Calculated properties

When Al4N3P in Amm2 is calculated with PET-OMat-S (machine-learned potential), the energy of formation is -0.95 eV/atom.